Simulation summary

Calculations on cleavage on the (001) plane of IrSi [Pnma] (MnP-type structure, axes b < a < c, cut between atomic planes 0.79 Å apart, with Si outermost on both sides) with DFT (r2SCAN) (remark: r2SCAN probably overstates the clean faces' magnetism) yield a rigid separation energy (at a rigid opening of 0.15 Å) of 0.176 J/m², a rigid separation energy (at a rigid opening of 0.3 Å) of 0.584 J/m², a rigid separation energy (at a rigid opening of 0.45 Å) of 1.100 J/m², a rigid separation energy (at a rigid opening of 0.52 Å) of 1.353 J/m², a rigid separation energy (at a rigid opening of 0.6 Å) of 1.642 J/m² and a rigid separation energy (at a rigid opening of 0.8 Å) of 2.330 J/m².

With DFT (r2SCAN), we obtain for cleavage on the (101) plane of BaTiO3 [P4mm] (tetragonal perovskite structure, cut between atomic planes 0.05 Å apart, with O outermost on both sides) (remark: in r2SCAN the structure is unstable, or nearly so, even before it's strained; may depend on the slab's thickness) a rigid separation energy (rigidly separated, far apart) of 4.094 J/m².

With DFT (r2SCAN), we obtain for cleavage through a sheet of P on Si sites in the (001) plane of MoSi2 [I4/mmm] (C11b structure, 2.44 P per nm² or 1 per 4 primitive cells of the plane, neutral cell, cut between atomic planes 1.33 Å apart, with Si outermost on both sides) a rigid separation energy (at a rigid opening of 0.25 Å) of 0.393 J/m², a rigid separation energy (at a rigid opening of 0.45 Å) of 1.008 J/m², a rigid separation energy (at a rigid opening of 0.56 Å) of 1.380 J/m², a rigid separation energy (at a rigid opening of 0.65 Å) of 1.685 J/m², a rigid separation energy (at a rigid opening of 0.9 Å) of 2.484 J/m² and a rigid separation energy (at a rigid opening of 1.4 Å) of 3.598 J/m².

Calculations on cleavage fracture on a (111) plane decorated with Si_Ir substitutional defects in Ir [#225] (3.91 Si atoms/nm² (1 per 4 primitive surface cells), charge-neutral supercell, cleaved between atomic layers 2.22 Å apart) with DFT (r2SCAN) yield a rigid separation energy (at a rigid opening of 0.25 Å) of 0.526 J/m², a rigid separation energy (at a rigid opening of 0.45 Å) of 1.286 J/m², a rigid separation energy (at a rigid opening of 0.65 Å) of 2.045 J/m², a rigid separation energy (at a rigid opening of 0.9 Å) of 2.842 J/m², a rigid separation energy (at a rigid opening of 1.4 Å) of 3.870 J/m² and a rigid separation energy (at a rigid opening of 2.2 Å) of 4.530 J/m².